[PET-MAD-S 1.6 (machine-learned potential)] SbBN2 [R3, #146] (remark: doubtful: it includes the strain energy of another functional's geometry): E_f = -0.41 eV/atom
[r²SCAN] MgAuP [P-62m, #189]: DOS within ~0.2 eV of EF = 0.109 states/eV per atom